DFT results

2H-WS2 (P63/mmc), C on S's site, 2H polytype, at the measured lattice, charge -2, C3v symmetry, atom: the defect's C, with 3 W as neighbours / r²SCAN / single-atom (Einstein) wavenumber (stiffest axis, with all other atoms held): 637 cm-1 / single-atom (Einstein) wavenumber (middle axis, with all other atoms held): 626 cm-1 / single-atom (Einstein) wavenumber (softest axis, with all other atoms held): 601 cm-1
sapphire (aluminum oxide), C$_{O}$-Zr$_{Al}$ pair, charge +1, C1 symmetry, atom: the defect's C, with 1 O, 3 Al and 1 Zr as neighbours / r²SCAN / single-atom (Einstein) wavenumber (stiffest axis, with all other atoms held): 819 cm-1 / single-atom (Einstein) wavenumber (middle axis, with all other atoms held): 726 cm-1 / single-atom (Einstein) wavenumber (softest axis, with all other atoms held): 567 cm-1